Computed values

DFT (PBEsol) predicts that Au5Sn (R32) (-0.8% biaxial strain in the (10-10) plane) (remark: doubtful) has an energy relative to the unstrained cell of 0.886 meV/atom.